DFT results

At the HSE06 + one-dimensional multiphonon theory level, Fe incorporated on the Hf sublattice (Fe_{Hf}) in m-HfO2 (net spin 5 μB at charge -1 and 4 μB at charge -2) (remark: from an extrapolated curve; depends on where the coupling is taken; such values missed their lab check badly, and real capture can be far faster) shows a direct multiphonon capture cross-section at 300 K (electron capture at charge -1) of 7.9e-24 cm², a direct multiphonon capture cross-section at 450 K (electron capture at charge -1) of 4.8e-23 cm², a direct multiphonon capture coefficient at 300 K (electron capture at charge -1) of 7.4e-17 cm³/s and an activation energy of the capture cross-section near 300 K (electron capture at charge -1) of 0.11 eV.